| formula | system | functional | remark | ²⁹Si Fermi contact term [MHz] | A_dip(²⁹Si) (A∥ = A_iso + 2A_dip) [MHz] |
|---|---|---|---|---|---|
| 3C-silicon carbide | vacancy–H defect pair (Vac_Si–H_i), 3C polytype, charge 0, spin 3/2, about C3v symmetry, nucleus: Si with 4 C at 1.85 to 1.89 Å, 1.85 Å from the atom with the most spin, mean of 6 alike | DD-PBE0 on HSE06 geometries | a state with opposed spins is lower; not HSE06's ground state; the isotropic part lacks core polarization | 9.97 | 0.16 |